Simulation summary

DFT-PBEsol gives tetragonal Al4 Cu1 Rh1 (I422) (+2% [001] uniaxial strain) (remark: doubtful) an elastic strain energy of 3.156 meV per atom. SevenNet-0 (machine-learned potential) predicts that monoclinic Hg6 S2 Se1 Te3 (Cm) has an E_form of -0.16 eV/atom. DFT-PBE gives Sc3InN4 (Pm-3m) (-0.8% biaxial strain in the (001) plane) a volumetric mass density of 5.369 g/cc, an average distance from each atom to its closest neighbor of 2.268 Å, a minimum first-shell coordination distance d_min of Sc of 2.268 Å, a largest Sc–ligand distance in the first coordination shell of 2.299 Å and a strain perpendicular to the (001) plane of 0.563 %. DFT-PBEsol predicts that monoclinic Co1 Pt3 Si4 (P2_1/m) (+1% equibiaxial strain in (010)) has a largest Si–ligand distance in the first coordination shell of 3.047 Å and a strain perpendicular to the (010) plane of -1.144 %. DFT (LDA) predicts that hexagonal Cd1 Ge1 N2 (P-6m2) has a near-Fermi-level density of states (DOS, window half-width ≈ 0.2 eV) of 0.565 states/eV per atom. DFT-PBE gives tetragonal As1 In2 Sb1 (P-4m2) an atomic volume of 32.7 Å³ per atom. DFT (LDA) predicts that tetragonal Ba1 Ca1 O6 Sn2 (P4/mmm) has a calculated band gap E_g of 0.85 eV. PET-OMat-S (machine-learned potential) predicts that monoclinic Ta2 W3 (C2/m) (remark: without LO-TO splitting) has an ω_max(Γ) of 189 cm^-1. DFT (LDA) gives hexagonal C2 Ge1 Ta1 (P6_3mc) a near-Fermi-level density of states (DOS, window half-width ≈ 0.4 eV) of 0.301 states/eV per atom. DFT-PBEsol predicts that tetragonal Ag2 Bi1 Li4 Sb1 (P4/nmm) (-1% [100] uniaxial strain) has a near-Fermi-level density of states (DOS, window half-width ≈ 0.4 eV) of 0.177 states/eV per atom, an elastic strain energy of 0.436 meV per atom and an axial stress under uniaxial loading (tensile positive) of -0.789 GPa. DFT-PBE predicts that cubic B1 Mn2 Mo3 Ni1 (Fd-3m) has an E_form of -0.03 eV/atom. CHGNet 0.3.0 (machine-learned potential) predicts that monoclinic O8 Ti1 V2 W1 (Pm) has an atomic volume of 11.1 Å³ per atom. DFT-PBE predicts that ZnCdO2 (Cm) has a unit-cell parameter a of 12.55 Å, a b-axis lattice constant of 3.439 Å, a lattice constant c of 6.044 Å, a volumetric mass density of 6.044 g/cc, an average distance from each atom to its closest neighbor of 2.051 Å and a cell angle beta (conventional cell) of 117.9 °. PET-MAD-S 1.6 (machine-learned potential) predicts that orthorhombic Se2 Sn3 Te1 (Immm) has an E_form of -0.36 eV/atom. DFT-PBE gives orthorhombic Cr2 Li4 Sc5 (Pbam) a magnetic moment per atom of 0.45 μB/atom. DFT-PBE predicts that V3Mn3Ga2N2 (P-4m2) (-0.5% biaxial strain in the (110) plane) has a magnetic moment per atom of 0.38 μB/atom.